DFT results

SrCaZnSb2 (No. 36) was studied in r2SCAN+rVV10, where its compression modulus equals 42 GPa.
ZrMoMn (No. 74) was studied in r²SCAN, where its compression modulus equals 149 GPa.
Within r²SCAN, Ca2RhPt3Si4 (No. 115) is found to have a compression modulus of 145 GPa.
In3AsSe2S (No. 31) was studied in r2SCAN+rVV10, where its compression modulus equals 31 GPa.